Simulation summary

A H_i-C_O pair in baddeleyite-type HfO2 (O site type: 3 × Hf at mean 2.08 Å, spin polarization 0 μB at q = +1 and 1 μB at q = 0) was studied in DFT (r2SCAN) (remark: it has rearranged away from the named sites; a lower electronic state was found; one charge is never the lowest (negative U); the host also self-traps holes; such energies were too low in their lab check), where its photon energy of vertical emission on hole capture at charge 0, if radiative equals 0.21 eV.